Within DFT-PBE, a neutral C vacancy (site 2 of 2) in Zr5Al2C3 (R-3m) (30-atom cell) is found to have a density of states within about 0.4 eV of the Fermi energy of 0.435 states/eV per atom.

titanium tungsten molybdenum carbide (TiWMoC$_{2}$) (#160) was studied in DFT-PBEsol, where its density of states within about 0.4 eV of the Fermi energy equals 0.574 states/eV per atom.

Within DFT-PBE, zinc on the platinum site in intermetallic W$_{6}$RhPt (#123) (substituted fraction x = 1/4) is found to have a density of states within about 0.4 eV of the Fermi energy of 0.796 states/eV per atom.

Carbon on the nitrogen site (site 2 of 2) in hafnium titanium nitride (Hf$_{2}$TiN$_{3}$) (#12) (substituted fraction x = 1/15) was studied in DFT-PBEsol, where its density of states within about 0.4 eV of the Fermi energy equals 0.362 states/eV per atom.

Within vdW-DF, hcp Mg (P63/mmc) is found to have a density of states within about 0.4 eV of the Fermi energy of 0.381 states/eV per atom.

Within DFT-r2SCAN, cadmium on the silver site in intermetallic Pt$_{3}$Ag$_{2}$ (#12) (Cd doping level: 12.5%) is found to have a density of states within about 0.4 eV of the Fermi energy of 0.743 states/eV per atom.

Within r2SCAN+rVV10, intermetallic Mg$_{2}$Y$_{3}$Lu (#5) is found to have a density of states within about 0.4 eV of the Fermi energy of 1.198 states/eV per atom.

The (111) facet of geversite (platinum diantimonide) (slab thickness = 7.5 Å) was studied in DFT-PBE (remark: doubtful: the cell's symmetry or starting geometry may have kept it from a lower structure), where its density of states within about 0.4 eV of the Fermi energy equals 0.657 states/eV per atom.

Within DFT (LDA), tungsten on the titanium site (site 2 of 2) in hafnium titanium carbide (Hf$_{2}$Ti$_{3}$C$_{5}$) (#166) (W doping level: 16.7%) is found to have a density of states within about 0.4 eV of the Fermi energy of 0.213 states/eV per atom.

A neutral Co interstitial in CaCoAuAl9 (P-6m2) (24-atom cell) was studied in DFT-PBE, where its density of states within about 0.4 eV of the Fermi energy equals 0.326 states/eV per atom.

L12 AuAg$_{3}$ was studied in DFT-PBEsol, where its density of states within about 0.4 eV of the Fermi energy equals 0.267 states/eV per atom.

intermetallic Ti$_{3}$Pb (#194) (+1.2% biaxial strain in the (0001) plane) was studied in r2SCAN+rVV10, where its density of states within about 0.4 eV of the Fermi energy equals 1.155 states/eV per atom.

beryllium lead phosphide (BePbP$_{2}$) (#160) was studied in DFT-PBEsol, where its density of states within about 0.4 eV of the Fermi energy equals 0.106 states/eV per atom.

TaWCN (#8) was studied in DFT-PBEsol, where its density of states within about 0.4 eV of the Fermi energy equals 0.110 states/eV per atom.

Vanadium on the tantalum site in tantalum molybdenum sulfide (TaMoS$_{4}$) (#187) (substituted fraction x = 1/4) was studied in PBE+D3(BJ), where its density of states within about 0.4 eV of the Fermi energy equals 0.318 states/eV per atom, its spin polarization around the Fermi energy equals -5.90 %, its total magnetization of the cell equals 1.41 μ_B and its maximum local spin moment equals 0.801 μ_B.

Within DFT-PBEsol, HfZrCN (#123) is found to have a density of states within about 0.4 eV of the Fermi energy of 0.225 states/eV per atom.